Computed values

We ran hybrid DFT (HSE06) on W in Im-3m and found that its DOS near E<sub>F</sub> (about ±0.4 eV) is 0.360 states/eV per atom.
We ran DFT (PBEsol) on beta-Ga2O3 in C2/m and found that its shortest Ga–X distance (X any atom) is 1.840 angstrom.
When Bi<sub>2</sub>Sb<sub>2</sub>SeTe<sub>5</sub> in Cm, #8 (+1.5% [100]/[010] shear strain) is calculated with PET-MAD-S 1.6+D3(BJ) (machine-learned potential), the E(ε) − E(0) is 0.511 meV/atom and the tangential stress is 0.329 GPa.
When CsLuCl2Br2 in R3m (at 1 GPa) is calculated with DFT (PBEsol) (remark: doubtful), the electron effective mass m* is 1.40 m0.
We ran PBEsol+DMFT on MnRuCl<sub>6</sub> in C2/m, #12 and found that its calculated electronic band gap is 0.46 eV.
We ran DFT (PBEsol) on Nb<sub>8</sub>Tl in I4/mmm, #139 and found that its mean atomic volume is 18.1 Å3/atom.
We ran DFT (r2SCAN) on Ta3NbRu2 in C2/m and found that its calculated electronic band gap is 0.00 eV.
When LaFe<sub>2</sub>Ga in P6<sub>3</sub>/mmc, #194 (cell parameters taken from LaFe<sub>2</sub>Si) is calculated with DFT (PBEsol), the incompressibility is 123 GPa.
We ran PET-MAD-S 1.6 (machine-learned potential) on SrCuZnAs<sub>2</sub> in I-4m2, #119 and found that its mean atomic volume is 20.5 Å3/atom.
When nickel orthogermanate in Fd-3m, #227 (-1.5% uniaxial deformation along [110]) is calculated with DFT (r2SCAN), the mean atomic volume is 9.9 Å3/atom.
When Sc<sub>3</sub>SnO<sub>2</sub> in P6<sub>3</sub>/mmc, #194 (+1.5% [0001]/[1-100] shear strain) is calculated with DFT (PBEsol), the DOS near E<sub>F</sub> (about ±0.4 eV) is 0.489 states/eV per atom, the E(ε) − E(0) is 0.857 meV/atom and the tangential stress is 1.295 GPa.
When Ni<sub>3</sub>Co<sub>2</sub> in Cmmm, #65 (cell parameters taken from Rh<sub>3</sub>Co<sub>2</sub>) is calculated with PET-OMat-S (machine-learned potential), the incompressibility is 75 GPa.